First-principles data

Crystal; Symmetry; System; Method; Remark; Result
MgZnO2:F (space group Pmc2₁) with F substituting 3.12% of O, [F_O] = 1.3×10²¹ cm⁻³; -; ordered alloy, periodic array of neutral dopants, site beside 2 Mg and 2 Zn, at the undoped r2SCAN lattice, site symmetry m, no spin-orbit coupling; DFT (r2SCAN); "not checked against measurements; another form is close in energy, and other methods may prefer it"; "v_doped/v_undoped (band velocity at the Fermi surface, supercell folding corrected) 0.98; unfolded spectral weight at the Fermi wave vector kF 97 %; site-projected band weight on F (Fermi surface) 1.5 %; pre-doping band weight on the replaced atom at EF 2.1 %"
adsorbate-free Si0.5Ge0.5(001)-2×1; -; band of the wag of AsH2 bonded to Si (one mode per cell) at the reacting site after the step AsH3(g) → AsH2* + H* (at the two atoms of one dimer (bare Si and bare Si)), 2.5 nm² cell; r2SCAN+rVV10; "not checked against measurements; the product may have lower forms"; surface-normal component of the infrared intensity per cell 4.0 km/mol
CoSi; P2_13; isolated 0.76 nm thick (111) slab, 12 atomic layers, unlike faces with the top one Co-terminated and cut 0.71 Å above the next Si layer, with 3 N atoms/nm² adsorbed in an ordered layer on the top face; PBEsol on rescaled r2SCAN geometries; functionals differ widely on its moments; N(EF) per atom of the conductor 0.753 states/(eV atom)
interstitial H near the amorphous Al2O3/β-Ga2O3(-201) interface; -; 4.7 Å into the amorphous Al2O3 from interface 1, bonded to 1 O at charge +1, bonded to 2 Al at charge -1; hybrid DFT (HSE06); one site in one model; "net spin moment, q = 0 1 μB; Q(H) from IAO analysis, charge state 0 0.06 e; largest atomic Hirshfeld spin population, on H, charge state 0 0.47 μB"
Ag at the Σ11 (113) symmetric tilt grain boundary about [1-10] in bcc Mo; -; one solute atom per 0.99 nm²; RPBE; only its sign in r2SCAN was checked against measurements; Rice-Wang ΔW_sep per solute, no solute migration to a better surface site after cleavage (< 0 embrittling) -0.80 eV
monoclinic HfO2; P2_1/c; Ta–Ca defect pair (Ta_{Hf}–Ca_{Hf}), charge 0, spin 1/2, about C1 symmetry, nucleus: Ta with 7 O at 1.87 to 2.24 Å, part of the defect, 3.85 Å from the atom with the most spin; r2SCAN on HSE06 geometries; this charge is never the stable one; spin-up minus spin-down electron count in the atom's Voronoi cell -0.001 electrons
product complex of the gas-phase ligand exchange Rh(hfac)(CO)2 + Al(CH3)2Cl → RhCl(CO)2 + Al(hfac)(CH3)2; -; "singlet; hfac: hexafluoroacetylacetonate"; PBE0-D3(BJ)//ωB97X-D3(BJ); not checked against measurements; enthalpy relative to the separated reactants at 298 K -130.9 kJ/mol
Si; -; Fe–Ge defect pair (Fe_{i}–Ge_{Si}), net spin 3 μB at charge +1 and 2 μB at charge 0; DFT (r2SCAN); "the pair isn't bound at some charges; such barriers missed their lab check, and real ones can be far lower"; "Marcus barrier height for electron trapping at the defect with charge +1 0.86 eV; ΔEb for h⁺ capture (Marcus), initial charge state 0 0.03 eV"
InGaZnO4; P2/m; N–N defect pair (N_{O}–N_{O}), Ga and Zn ordered in rows, charge -1, spin 1/2, on the O site with 2 Ga and 2 Zn at a mean 2.03 Å and the O site with 2 Ga and 2 Zn at a mean 2.03 Å, about C1 symmetry, nucleus: Ga with 4 O at 1.87 to 2.19 Å and 1 N at 1.91 Å, 1.91 Å from the atom with the most spin; DD-PBE0 on HSE06 geometries; the isotropic part lacks core polarization; "⁶⁹Ga isotropic hyperfine coupling -128 MHz; dipolar hyperfine coupling T(⁶⁹Ga) (A∥ = A_iso + 2T) 1.71 MHz"
hydroxylated anatase TiO2(001), with 4.7 terminal OH per nm²; -; recoil ejection of Ti(OH) from the surface, kick along the outward normal to the group Ti(OH) as a whole, which has 4 Ti-O bonds to the surface and whose Ti lies 2.25 Å below the highest atom, 1.28 nm² cell at 0 K, one trajectory after a recoil of 16.73 eV, the departing fragment being the kicked atoms with any ligands that hung on them, less any that have broken away; r2SCAN molecular dynamics; -; "total on-site magnetic moment of the departing fragment's atoms at 89.22 fs 0.00 μB; total on-site magnetic moment of the departing fragment's atoms at 107.56 fs 0.00 μB; total on-site magnetic moment of the departing fragment's atoms at 124.94 fs 0.56 μB"
amorphous GaZnO_x (Ga/Zn = 1/1); -; "Ga atom (bonded to 4 O; 3.99 Å from the defect) at an O vacancy holding one H (charge +1; as H on metal; the missing O was bonded to 3 Ga; nearest metals Ga at 1.9 Å, Ga at 2.4 Å, Ga at 2.8 Å, Zn at 2.9 Å and Zn at 3.4 Å)"; DFT (r2SCAN); "such values missed their lab check; a learned potential made the glass"; "⁷¹Ga quadrupole coupling constant (C_Q) 15.0 MHz; η (EFG) 0.82"
Ta(110) with no preadsorbed species; -; "band of the symmetric Ta-C stretch of CH bonded to two C and two Ta (mixed with the skeletal bend at CH bonded to two C and two Ta; the higher in wavenumber of 2 such; one mode per cell) at the reacting site after the step RuCp2 → Ru(C5H5)* + C5H5*, 1.2 nm² cell"; rev-vdW-DF2; "such values missed their lab check in r2SCAN+rVV10; the product may have lower forms"; harmonic frequency 391 cm-1
ordered Ga0.25Al0.75P; P-43m; Co atom occupying an Al lattice site (Co_{Al}), an ordered alloy; r2SCAN with HSE06 band edges; "less sure for a partly filled d or f shell; this method missed its lab check"; "charge-state transition level (+1/0) referenced to the VBM 0.43 eV; charge-state transition level (+1/0) under the CBM 1.87 eV; charge-state transition level (0/−1) referenced to the VBM 0.72 eV; charge-state transition level (0/−1) under the CBM 1.58 eV"
rutile-type GeO2(110) bearing 5.6 terminal F/nm² and 5.6 bridging F/nm² after fluorination; -; etch step *GeF2 + *O + HF(g) + H2O(g) → *GeF2-F + *O-H + H2O(g) (HF splitting its H-F bond over GeF2 and O, with H2O as the proton's relay), at a site with one Ge that starts bonded to O at 1.84, O at 1.84, O at 1.86, O at 1.86, F at 1.92 and F at 1.92 Å, 1.07 nm² cell; r2SCAN+rVV10; "not checked against measurements; other bonds change too; sensitive to the slab's thickness"; overall reaction energy (isolated reactants to isolated products) 1.29 eV
gaseous In(OiPr)3; -; name: triisopropoxoindium; binary-encounter-Bethe (BEB) theory on G0W0 levels//ωB97X-D3(BJ); this method missed its lab check; peak total electron-impact ionisation cross-section 36.1 Å²
freestanding ZrO2 membrane with (001) faces and 6 cation layers, derived from the monoclinic P21/c polymorph; -; 2×1 cell, bare, doped with 2 Sc for Zr and 1 O vacancy per 54 Å² cell, dopants in the second cation layer; one-shot HSE06 on r2SCAN+rVV10 orbitals and geometries; "the same calculation in r2SCAN+rVV10 missed its lab check; includes a move of the O vacancy to the surface; the doped film is only metastable with the dopants in the middle; includes a rearrangement of a face with the dopants in the middle"; E_seg relative to the middle of the film (negative means favorable) -0.327 eV per Sc